{"formula": "Q³ α-cristobalite SiO2(101) surface (4.9 SiOH nm⁻²)", "case": "band of the O-H stretch of OH bonded to Hf (the 2nd highest in wavenumber of 3 such; one mode per cell) at the reacting site after the step O-Hf(NEtMe)(OH)2* + H2O → O-Hf(OH)3* + HNEtMe (earlier: Hf(NEtMe)4 binds at O-H and loses NEtMe as HNEtMe, then H2O replaces the grafted group's NEtMe with OH, releasing HNEtMe (twice)), cell area 1.6 nm²", "xc": "r2SCAN+rVV10", "remark": "such values missed their lab check in r2SCAN+rVV10; the product may have lower forms", "harmonic wavenumber [cm^-1]": 3854, "anharmonicity-corrected wavenumber (Morse model) [cm^-1]": 3668, "harmonic frequency with H replaced by D [cm^-1]": 2807}